Rh<sub>14</sub>CuAl (space group P4/mmm, no. 123); r²SCAN; unit-cell parameter a 5.364 angstrom; c-axis lattice parameter 7.570 angstrom
γ-Nb4N3 (space group I4/mmm), Ir substituting for Nb (5-fold site), 1 in 20; r²SCAN; unit-cell parameter a 4.409 angstrom; c-axis lattice parameter 8.630 angstrom; average distance from the impurity site to the 5 nearest atoms 2.538 angstrom; atomic volume change ΔΩ/Ω<sub>0</sub> 0.771 %
MnV<sub>2</sub>ZrO<sub>6</sub> (space group R3, no. 146); r²SCAN; unit-cell parameter a 5.208 angstrom; c-axis lattice parameter 13.99 angstrom
SnPt<sub>3</sub>S<sub>2</sub>Se<sub>6</sub> (space group Pm, no. 6); HSE06+D3; unit-cell parameter a 8.435 angstrom; unit-cell parameter b 3.680 angstrom; c-axis lattice parameter 8.673 angstrom; theoretical density 7.699 g/cm³; mean NN distance 2.464 angstrom; β (conventional cell) 95.81 degrees
ZrNiSi2 (space group Cmcm), Co substituting for Ni, 1 in 8; r²SCAN; unit-cell parameter a 3.702 angstrom; unit-cell parameter b 16.45 angstrom; c-axis lattice parameter 3.815 angstrom; average distance from the impurity site to the 5 nearest atoms 2.227 angstrom; atomic volume change ΔΩ/Ω<sub>0</sub> -0.066 %
Zr4InN3 (space group P63/mmc), O substituting for N (site 2 of 2), 1 in 18; r²SCAN; unit-cell parameter a 3.263 angstrom; c-axis lattice parameter 25.55 angstrom; average distance from the impurity site to the 6 nearest atoms 2.322 angstrom; atomic volume change ΔΩ/Ω<sub>0</sub> 0.015 %
MgZn<sub>2</sub>Se<sub>3</sub> (space group I-4m2, no. 119); HSE; unit-cell parameter a 4.085 angstrom; c-axis lattice parameter 17.41 angstrom; theoretical density 4.481 g/cm³; mean NN distance 2.492 angstrom; minimum atomic pair distance r<sub>min</sub> 2.478 angstrom
Li<sub>4</sub>Cl<sub>3</sub>Br (space group Pm-3m, no. 221); GGA-PBEsol; unit-cell parameter a 5.172 angstrom
FrLiMgTe2 (space group I-4m2); HSE; unit-cell parameter a 4.667 angstrom; c-axis lattice parameter 15.99 angstrom
TiCu<sub>3</sub> (space group P6<sub>3</sub>/mmc, no. 194); r²SCAN; unit-cell parameter a 5.315 angstrom; c-axis lattice parameter 4.181 angstrom
Sr<sub>3</sub>GeO<sub>5</sub> (space group P-43m, no. 215); r²SCAN; unit-cell parameter a 5.303 angstrom
Zn<sub>5</sub>S<sub>2</sub>SeTe<sub>2</sub> (space group Cm, no. 8); r²SCAN; unit-cell parameter a 13.47 angstrom; unit-cell parameter b 4.063 angstrom; c-axis lattice parameter 9.917 angstrom